Simulation summary

Compound	Symmetry	System	Method	Remark	CBM effective mass [m₀]	measured
Ag3PSe4	Pmn21	-	HSE06 with spin-orbit coupling where it matters	-	0.21	-
triclinic WSrN3	#1	-	r²SCAN, without spin-orbit coupling, over all directions	-	1.38	-
trigonal Ba3P6O6N8	#147	-	r²SCAN	-	1.34	-
FeBrCl	Cmc21	carriers: electrons	HSE06 with spin-orbit coupling where it matters, over all directions	without spin-orbit coupling	1.54	-
triclinic WSb14O24	#1	-	r²SCAN	-	2.53	-
wurtzite ZnTe	-	-	HSE06 with spin-orbit coupling where it matters, over all directions	-	0.13	ZnTe (phase not stated): electron mass = 0.122 m_e (3.5 K, cyclotron resonance)
hexagonal Sn3BaO4	#190	-	r²SCAN+rVV10, without spin-orbit coupling, over all directions	-	0.75	-
ScInF6	R-3	-	r²SCAN+rVV10, without spin-orbit coupling, over all directions	-	0.70	-
tetragonal ZnBaPF	#129	-	HSE06 with spin-orbit coupling where it matters, over all directions	-	0.26	-
monoclinic GaAuZnS3	#8	-	HSE06 with spin-orbit coupling where it matters, over all directions	-	0.18	-
tetragonal CdAg2SiTe4	#121	-	HSE06 with spin-orbit coupling where it matters, over all directions	-	0.12	-
corundum-type In2S3	-	-	r²SCAN+rVV10, without spin-orbit coupling, over all directions	-	0.11	-
chalcopyrite AgInSe2	I-42d	-	HSE06 with spin-orbit coupling where it matters, over all directions	-	0.11	-
olivine-type SnMg2Se4	-	-	HSE06 with spin-orbit coupling where it matters, over all directions	-	0.43	-
tetragonal AlAg2BS4	#82	-	r²SCAN, without spin-orbit coupling, over all directions	-	0.27	-
Cu2InAlSe4	I-4	-	r²SCAN+rVV10	-	0.12	-
monoclinic AlGa3N4	#6	-	r²SCAN	-	0.23	-
CsHgI3	C2/m	-	r²SCAN+rVV10, without spin-orbit coupling, over all directions	-	0.41	-
monoclinic Al7ScN8	#8	-	r²SCAN, without spin-orbit coupling, over all directions	-	0.32	-
hexagonal In2CaP2	#194	-	HSE06 with spin-orbit coupling where it matters, over all directions	-	0.28	-
AlN	F-43m	carriers: electrons	HSE06 with spin-orbit coupling where it matters, over all directions	-	0.37	-
YWN3	C2/c	-	r²SCAN, over all directions	-	1.83	-
orthorhombic InAgS2	-	-	HSE06 with spin-orbit coupling where it matters, over all directions	-	0.17	-
monoclinic TiBa2OF6	#12	-	r²SCAN+U+rVV10, without spin-orbit coupling, over all directions	-	19.69	-
orthorhombic Ga3PSe3	#31	-	HSE06 with spin-orbit coupling where it matters	-	0.18	-
chalcopyrite MgGeAs2	-	-	HSE06 with spin-orbit coupling where it matters, over all directions	-	0.12	-
tetragonal AlAgGeSe4	#82	carriers: electrons	HSE06 with spin-orbit coupling where it matters, over all directions	-	0.47	-
Cd5SeS4	P21	carriers: electrons	HSE06 with spin-orbit coupling where it matters, over all directions	-	0.17	-
tetragonal AlRb2F5	#123	-	r²SCAN, without spin-orbit coupling, over all directions	-	0.64	-
Sr(OH)I	Pnma	-	r²SCAN, without spin-orbit coupling, over all directions	-	0.33	-
CuGa2AsTe2	I-4m2	-	HSE06 with spin-orbit coupling where it matters, over all directions	-	0.08	-
orthorhombic GaCl2	#52	-	r²SCAN	-	1.78	-